Computed values

α-cristobalite SiO2(101) with 4.9 single silanols per nm², etch step (*CH2)2(*O)SiF + HF(g) → (*CH2)(*O)SiF2 + *CH3 (HF breaking the Si-C back bond; CH2 in place of two of the site's O neighbours), 1.63 nm² cell
functional: HSE06-D3(BJ)//r2SCAN+rVV10
remark: r2SCAN+rVV10 missed its lab check on barriers
activation energy from the adsorbed state: 2.31 eV
energy of the TS referenced to the separated reactants: 1.68 eV
reverse barrier: 2.52 eV

amorphous Si3N4 with 4.3 NH2 and 4.3 NH per 100 Å² of surface, reaction Ru(tmm)(CO)3 → RuC7H6O3(NH2)* (in which the surface's Si-N bond parts, with what it took from the surface in brackets; Ru(tmm)(CO)3 = tricarbonyl(trimethylenemethane)ruthenium), in-plane cell area 1.16 nm²
functional: optB88-vdW//r2SCAN+rVV10
remark: r2SCAN+rVV10 missed its lab check on barriers; its edge-sharing tetrahedra may be unusually reactive; one patch of a glass that a learned potential made; the slab has a lower form
activation barrier from the adsorbed state: 1.61 eV
transition-state energy referenced to the reactants at infinite separation: 0.84 eV